DFT results

r²SCAN+rVV10 predicts that cation-substituted wurtzite AlN with 25 Mg and 25 Zr atoms per 100 cation sites and the dopants filling neighboring c-plane layers one at a time (unstrained Al24Mg12Zr12N48 supercell) has an average Born effective charge of Mg perpendicular to the c axis of 1.93 e, a mean c-axis Born effective charge of Mg of 1.81 e, an average Born effective charge of Zr perpendicular to the c axis of 3.95 e, a mean c-axis Born effective charge of Zr of 3.63 e, an average Born effective charge of Al perpendicular to the c axis of 2.58 e and a mean c-axis Born effective charge of Al of 2.95 e.

r²SCAN+rVV10 gives polar orthorhombic HfO2 (space group 29) with cation-site Mg at 3.12% and compensating O vacancies on 1.56% of the O sublattice ((001) film, +1% biaxial strain, one Hf31MgO63 SQS) an average Born effective charge of Mg of 2.26 e, an average Born effective charge of Hf of 5.16 e and an average Born effective charge of O of -2.58 e.

r²SCAN+rVV10 gives tetragonal (P42/nmc) Hf0.5Zr0.5O2 with Mg on 3.12% of the cation sites and compensating vacancies on 1.56% of the O sites (clamped to the polar phase's (111) plane at +1% biaxial strain, in its own lowest orientation, one quasi-random Zr16Hf15MgO63 cell) (remark: the tetragonal cell is distorted, and is tetragonal only on average) an average Born effective charge of Mg of 2.28 e, an average Born effective charge of Hf of 5.23 e, an average Born effective charge of Zr of 5.33 e and an average Born effective charge of O of -2.64 e.

r²SCAN+rVV10 gives Mg-substituted m-phase ZrO2 (P21/c) with a Mg cation fraction of 3.12% and a compensating O-vacancy fraction of 1.56% (-3% biaxial strain relative to the polar phase's (001) plane, lowest-energy orientation for this phase, one Zr31MgO63 SQS cell) an average Born effective charge of Mg of 2.27 e, an average Born effective charge of Zr of 5.28 e and an average Born effective charge of O of -2.63 e.

r²SCAN+rVV10 predicts that monoclinic (P21/c) ZrO2 with Mg on 6.25% of the cation sites and compensating vacancies on 3.12% of the O sites (clamped to the polar phase's (001) plane at +2% biaxial strain, in its own lowest orientation, one quasi-random Zr30Mg2O62 cell) has an average Born effective charge of Mg of 2.25 e, an average Born effective charge of Zr of 5.22 e and an average Born effective charge of O of -2.60 e.

r²SCAN+rVV10 gives Mg-doped, O-deficient tetragonal Hf0.5Zr0.5O2 (P42/nmc) with Mg on 6.25% of cation sites and compensating vacancies on 3.12% of O sites (unstressed, disorder represented by a single Hf15Zr15Mg2O62 quasirandom cell) (remark: the tetragonal cell is distorted, and is tetragonal only on average) an average Born effective charge of Mg of 2.25 e, an average Born effective charge of Hf of 5.20 e, an average Born effective charge of Zr of 5.32 e and an average Born effective charge of O of -2.62 e.

r²SCAN+rVV10 predicts that tetragonal (P42/nmc) Hf0.5Zr0.5O2 with Mg on 6.25% of the cation sites and compensating vacancies on 3.12% of the O sites (clamped to the polar phase's (001) plane at -2% biaxial strain, in its own lowest orientation, one quasi-random Hf15Zr15Mg2O62 cell) (remark: the tetragonal cell is distorted, and is tetragonal only on average) has an average Born effective charge of Mg of 2.25 e, an average Born effective charge of Hf of 5.20 e, an average Born effective charge of Zr of 5.32 e and an average Born effective charge of O of -2.62 e.

r²SCAN+rVV10 predicts that O-deficient Mg-doped monoclinic Hf0.5Zr0.5O2 (P21/c), 3.12% of cations replaced by Mg, 1.56% of O sites vacant to balance the dopant and 3.12% more vacant and uncompensated (unstressed, disorder represented by a single Zr16Hf15MgO61 quasirandom cell) has an average Born effective charge of Mg of 2.36 e, an average Born effective charge of Hf of 5.14 e, an average Born effective charge of Zr of 5.03 e and an average Born effective charge of O of -2.62 e.

r²SCAN+rVV10 gives polar orthorhombic HfO2 (space group 29) with cation-site Mg at 3.12% and compensating O vacancies on 1.56% of the O sublattice (unstressed, disorder represented by a single Hf31MgO63 quasirandom cell) an average Born effective charge of Mg of 2.26 e, an average Born effective charge of Hf of 5.17 e and an average Born effective charge of O of -2.58 e.